Calculated properties

DFT-r2SCAN run on CaLaInSn [F-43m] finished: average volume per atom = 30 Å3/atom
DFT (LDA) run on TiGeTe4 [P21212] finished: average volume per atom = 27 Å3/atom
DFT-r2SCAN run on orthorhombic MgPt3O6 [Cmmm] finished: average volume per atom = 11 Å3/atom
MS-B86bl run on Ba2SrCdS4 [P2/m] finished: average volume per atom = 29 Å3/atom
DFT (LDA) run on trigonal HgSrAsH [P3m1] finished: average volume per atom = 20 Å3/atom
r²SCAN+rVV10 run on tetragonal ZnNbSc2 [P4/mmm] finished: average volume per atom = 19 Å3/atom
optB86b-vdW run on rhombohedral ZnPtSr2 [R3m] finished: average volume per atom = 32 Å3/atom
PET-OMat-S (machine-learned potential) run on cubic Cu4NbCd [F-43m] finished: average volume per atom = 14 Å3/atom
DFT-r2SCAN run on FeB-type titanium monosilicide [Pnma] finished: average volume per atom = 15 Å3/atom
DFT-r2SCAN run on tetragonal ReK2RbO4 [I-4], -1.6% (001) biaxial strain finished: average volume per atom = 19 Å3/atom
r²SCAN+SOC run on TiTaGe2 [Pmmm] finished: average volume per atom = 16 Å3/atom
r²SCAN+D3(BJ) run on TeSe2 [R-3m], +0.5% uniaxial strain along [1-100] finished: average volume per atom = 28 Å3/atom
DFT (LDA) run on Li3SeF [Pm-3m] finished: average volume per atom = 12 Å3/atom
GFN1-xTB (tight binding) run on tetragonal Al2Ga2InAs5 [I-4m2], ε_[110] = -3%, uniaxial finished: average volume per atom = 23 Å3/atom
DFT-r2SCAN run on cubic InCu4Co [F-43m] (remark: not the ground state; doubtful) finished: average volume per atom = 13 Å3/atom
DFT-r2SCAN run on rhombohedral cesium hexafluoroaurate [R-3], -2% (10-10) biaxial strain finished: average volume per atom = 17 Å3/atom